Computed values

c-silicon, Co_Si, charge 0, spin 1/2, about C3v symmetry, nucleus: Si with 4 Si at 2.36 to 2.38 Å, 5.92 Å from the atom with the most spin, mean of 6 alike; DFT-HSE06 (remark: not fully relaxed; may be spin-contaminated; the isotropic part lacks core polarization); principal ²⁹Si hyperfine value (smallest in size): 1.49 MHz; principal ²⁹Si hyperfine value (middle in size): 1.67 MHz; principal ²⁹Si hyperfine value (largest in size): 9.96 MHz